First-principles data

1. α-quartz SiO2 (P3221), Al on Si's site next to Mg on Si's site, charge -1: DFT-r2SCAN (remark: such values missed their lab check) Si 2p binding energy shift relative to defect-free bulk in the initial-state approximation (single atom 4.6 Å from the defect centre) -1.56 eV, O 1s binding energy shift relative to defect-free bulk in the initial-state approximation (single atom 4.6 Å from the defect centre) -0.93 eV
2. diamond cubic Si (Fd-3m), Ge on Si's site next to interstitial N, charge -1: DFT-r2SCAN (remark: such values missed their lab check; one k-point can split like atoms by about 0.3 eV; the frozen core may make Si's shifts 10 to 20% too large) Si 2p binding energy shift relative to defect-free bulk in the initial-state approximation (single atom 3.6 Å from the defect centre) -0.56 eV, initial-state Si 2p core-level binding-energy shift relative to the perfect crystal (single atom 3.7 Å from the defect center, lower value of the 2 inequivalent sites at that distance) -0.49 eV, Si 2p BE(defective) − BE(pristine), initial state only, single atom, higher-valued of 2 kinds of site at 3.7 Å from the defect centre -0.21 eV, Si 2p binding energy shift relative to defect-free bulk in the initial-state approximation (single atom 4.4 Å from the defect centre) -0.59 eV, Si 2p binding energy shift relative to defect-free bulk in the initial-state approximation (single atom 4.5 Å from the defect centre) -0.26 eV, Si 2p binding energy shift relative to defect-free bulk in the initial-state approximation (single atom 4.6 Å from the defect centre) -0.22 eV
3. 4H-SiC (P63mc), F on C's site, 4H polytype, charge +1, on the C site with 4 Si at 1.89 Å: DFT-r2SCAN (remark: such values missed their lab check; the frozen core may make Si's shifts 10 to 20% too large) initial-state Si 2p core-level shift (CLS) in binding energy vs. pristine bulk, mean over 2 atoms 1.8 Å from the defect centre 1.45 eV, initial-state Si 2p core-level shift (CLS) in binding energy vs. pristine bulk, mean over 2 atoms 2.6 Å from the defect centre 0.40 eV, initial-state Si 2p core-level shift (CLS) in binding energy vs. pristine bulk, mean over 2 atoms 2.9 Å from the defect centre 0.47 eV, Si 2p binding energy shift relative to defect-free bulk in the initial-state approximation (single atom 3.4 Å from the defect centre) 0.39 eV, Si 2p binding energy shift relative to defect-free bulk in the initial-state approximation (single atom 4.6 Å from the defect centre) 0.52 eV